Simulation summary

Within r²SCAN+rVV10, a free-standing (010) film of 6 cation layers cut from monoclinic (P21/c) Hf0.5Zr0.5O2 (Hf and Zr in alternate planes, with 1 × (O replaced by 2 Cl) on each face per 27 Å² cell) (remark: not checked against measurements) is found to have a mean bond distance from Cl to its 2 nearest-neighbor cations at the surface where the vacuum level is higher of 2.57 Å, a ⟨q<sub>Bader</sub>⟩ of Cl bound to 2 cations at the higher-E<sub>vac</sub> surface of -0.64 e, a mean bond distance from O to its 2 nearest-neighbor cations at the surface where the vacuum level is higher of 1.93 Å, a ⟨q<sub>Bader</sub>⟩ of O bound to 2 cations at the higher-E<sub>vac</sub> surface of -1.15 e, a mean bond distance from O to its 3 nearest-neighbor cations at the surface where the vacuum level is higher of 2.08 Å and a ⟨q<sub>Bader</sub>⟩ of O bound to 3 cations at the higher-E<sub>vac</sub> surface of -1.31 e.
a freestanding (100)-oriented film of rocksalt MgO (Fm-3m, 8 cation layers thick) (2×2 cell, with 1 × (O replaced by 2 Cl) on each face per 35 Å² cell) was studied in r²SCAN+rVV10 (remark: not checked against measurements), where its mean bond length of surface chlorine with 2 cation neighbours equals 2.48 Å, its mean net Bader charge of surface Cl coordinated to 2 metal atoms equals -0.85 e, its mean bond length of surface chlorine with 4 cation neighbours equals 2.48 Å, its mean net Bader charge of surface Cl coordinated to 4 metal atoms equals -0.87 e, its mean bond length of surface oxygen with 5 cation neighbours equals 2.06 Å and its mean net Bader charge of surface O coordinated to 5 metal atoms equals -1.65 e.
Within r²SCAN+rVV10, a free-standing (010) film of 6 cation layers cut from polar orthorhombic (Pca21) ZrO2 (polar axis c, with 1 HCl taken up on each face per 27 Å² cell) (remark: not checked against measurements) is found to have a mean bond length of surface chlorine with 2 cation neighbours of 2.75 Å, a mean net Bader charge of surface Cl coordinated to 2 metal atoms of -0.69 e, a mean bond length of surface oxygen with 2 cation neighbours of 1.94 Å, a mean net Bader charge of surface O coordinated to 2 metal atoms of -1.17 e, a mean bond length of surface oxygen with 4 cation neighbours of 2.21 Å and a mean net Bader charge of surface O coordinated to 4 metal atoms of -1.37 e.